Calculated properties

Crystal	Symmetry	Case	Functional	Remark	Result
ZrTiW2N2	Amm2	(010) surface, 3.5 Å film	DFT (PBE)	-	surface energy 2.45 J/m²
CaF2-type cobalt disilicide	-	(111) slab, 9.2 Å thin film	revPBE	-	average DOS within approximately ±0.2 eV of the Fermi level 0.692 states/eV per atom
HfTiN2Cl2	Pmm2, orthorhombic	atomically thin sheet, 2-layer	rev-vdW-DF2	doubtful	conduction band minimum below the vacuum level 5.16 eV
lead tin iodide PbSnI6	R3, rhombohedral	atomically thin sheet, 1 monolayer	HSE03	-	computed bandgap energy 1.25 eV
Ge3Si3N8	P-6, hexagonal	neutral Si-on-Ge antisite (Si_Ge), 28-atom supercell, elemental reference states	PET-MAD-S 1.6+D3(BJ) (machine-learned potential)	-	formation energy E_f -2.58 eV
WGeSi	P4/mmm, tetragonal	-	DFT (PBE)	-	average DOS within approximately ±0.2 eV of the Fermi level 0.179 states/eV per atom
TaSi2	P3112	Hf substituting for Ta, 1 in 9	r2SCAN meta-GGA	-	unit-cell parameter a 4.798 Å; unit-cell edge length c 6.584 Å; average distance from the dopant site to its 10 nearest neighbors 2.730 Å; change in average atomic volume 1.042 %
Sn2GeSi	R3m, rhombohedral	-	DFT (PBEsol)	-	ΔEf 0.17 eV per atom
germanium(IV) selenide	P-3m1, trigonal	atomically thin sheet, 4-layer	SCAN	-	average DOS within approximately ±0.2 eV of the Fermi level 0.201 states/eV per atom
CsYAg8	C2/m	(010) surface, 9.4 Å film	DFT (PBE)	-	surface energy 0.51 J/m²
rock-salt zirconium(III) nitride	Fm-3m, cubic	O at the N position (O_N), substituted fraction x = 1/16	DFT (PBE)	-	unit-cell parameter a 4.587 Å; average distance from the dopant site to its 6 nearest neighbors 2.385 Å; change in average atomic volume 0.185 %
CsRbTeBr6	F-43m	neutral Rb vacancy, 36-atom cell, from the pure elements	PBE+D3	doubtful: it includes the strain energy of another functional's geometry	formation energy E_f 5.31 eV
α-cristobalite-like carbon dioxide	-	(001) slab, 12.7 Å thin film	B3LYP	-	computed Eg^dir 8.074 eV
chromium titanium zirconium nitride CrTiZrN3	Imm2, orthorhombic	-	DFT (PBE)	-	ΔEf -1.27 eV per atom
osmium	P6_3/mmc, hexagonal	substitutional Mn (Mn_Os), substituted fraction x = 1/36	DFT (PBEsol)	-	unit-cell parameter a 2.721 Å; unit-cell edge length c 4.310 Å; average distance from the dopant site to its 12 nearest neighbors 2.673 Å; change in average atomic volume -0.602 %
palladium platinum germanide PdPtGe2	Pmc2_1, orthorhombic	-	DFT (PBE)	doubtful: it includes the strain energy of another functional's geometry	ΔEf -0.45 eV per atom